First-principles data

r²SCAN+rVV10 predicts that SrCaLaBiO6 in Pc has an enthalpy of formation of -2.65 eV per atom.
HSE06 predicts that triclinic V2NiO6 has an enthalpy of formation of -2.19 eV per atom.
r2SCAN gives NaNi3O5 in Pnma an enthalpy of formation of -1.21 eV per atom.
r2SCAN predicts that Au4Ga3Sb3 in P3m1 has an enthalpy of formation of -0.07 eV per atom.
r²SCAN+rVV10 predicts that tetragonal CuKTe in P4/nmm has an enthalpy of formation of -0.62 eV per atom.
r²SCANh predicts that Au8Sc7CrS16 in R-3m has an enthalpy of formation of -1.35 eV per atom.
r2SCAN predicts that tetragonal CoHfGe2 in P4/nmm has an enthalpy of formation of -0.43 eV per atom.
r²SCAN+rVV10 gives monoclinic CeTe2I2 in C2/m an enthalpy of formation of -1.10 eV per atom.